DFT results

Ni_2 cluster on W(110) with a 1/2 ML (2×1) O overlayer in threefold hollows, most stable isomer lying flat on the surface by r2SCAN+rVV10 → minimum intra-cluster Ni-Ni bond length 2.52 Å, nearest-neighbor distance to a surface W atom 2.35 Å, total Bader charge of the cluster -0.35 e, Σm_Hirshfeld over the cluster atoms (spin only) 0.0 μ_B, cluster adhesion energy referenced to the unrelaxed gas-phase cluster in its supported shape (positive means bound) 6.33 eV